First-principles data

| crystal | system | method | remark | result |
|---|---|---|---|---|
| bixbyite In2O3 | indium-site silicon, S6-symmetric In site, charge +1, no free-carrier scattering, 1e20 defects/cm³ | HSE06 (partly with r²SCAN force constants) + T-matrix and Boltzmann transport | the same calculation in r2SCAN missed its lab check on dopants that give free carriers | average phonon-defect scattering rate at 0.5 THz due to the mass difference only 0.0082 ns⁻¹; average phonon-defect scattering rate at 1 THz due to the mass difference only 0.12 ns⁻¹; average phonon-defect scattering rate at 1.5 THz due to the mass difference only 0.59 ns⁻¹; average phonon-defect scattering rate at 2 THz due to the mass difference only 1.8 ns⁻¹; average phonon-defect scattering rate at 3 THz due to the mass difference only 15 ns⁻¹; average phonon-defect scattering rate at 4 THz due to the mass difference only 26 ns⁻¹ |
| gas-phase dissociative electron attachment e⁻ + MoO2Cl(NEt2) → MoO2Cl⁻ + NEt2 | - | ωB97M-V//ωB97X-D3(BJ) | not checked against measurements; a ground state's spin is unsure | thermodynamic threshold (T = 0 K) 0.99 eV |
| amorphous Al2O3 surface at a coverage of 7.2 OH per nm² | C atom (bonded to H and 2 C) of intact adsorbed hexafluoroacetylacetone (enol), coverage 0.90 per nm² | r²SCAN on r²SCAN+rVV10 geometries | one small patch, and a learned potential made the glass; the surface is metastable, as it has a lower form | Q_Bader of C (ground state) 0.18 e |
| otherwise H-covered Ge(001)-2×1 | band of the rock of GeH3 bonded to Ge (2 modes per cell) at the reacting site before the step GeH3* → GeH* + H2(g) (at the two atoms of one dimer (Ge-GeH3 and Ge-H)), 2.6 nm² cell | r²SCAN+rVV10 | not checked against measurements; this method's intensities are noisy on Si and Ge, and weak ones by twofold or more | infrared intensity per cell for polarization perpendicular to the surface 0.5 km/mol |